First-principles data

At the DFT-LDA level, orthorhombic TaTiSi₂ [Cmmm] (lattice fixed to that of ZrTiSi₂) shows a D(E) averaged from about 0.2 eV below to about 0.2 eV above EF of 0.597 states/eV per atom. At the DFT (PBE) level, PbSnSe2 [R-3m] (on the lattice of PbSnS2) (remark: without LO-TO splitting) shows an ω_max(Γ) of 155 1/cm. According to DFT-LDA, orthorhombic Mo₃Ni₂Al₄ [C222] has a theoretical band gap Eg of 0.00 eV. According to PET-MAD-S 1.6 (machine-learned potential), hexagonal HfMoN₂ [P-6m2] has a frequency of the lowest Γ-point optical mode (negative values denote imaginary frequencies) of 131.0 1/cm. At the DFT (PBEsol) level, tetragonal Cu₂SiO₄ [I4₁/amd] (+1.5% [001] uniaxial strain) (remark: doubtful) shows a mean strain normal to the load axis of -0.212 %. At the rev-vdW-DF2 level, trigonal GaGe₂InTe₅ [P3m1] shows a theoretical density of 6.324 g/cm^3, an average nearest-neighbor distance of 2.889 Å, an a of 4.201 Å, a cell parameter along the c axis of 16.63 Å and an average distance from the Ga site to its 6 nearest neighbors of 2.951 Å. According to DFT (r2SCAN), KNiBO3 [P212121] has a total magnetic moment per atom of 0.00 μ_B/atom. According to DFT (PBE), tetragonal Pb₂ZrTiO₆ [P4/mmm] (at 9 GPa) (remark: doubtful) has an effective mass of electrons of 0.75 m0.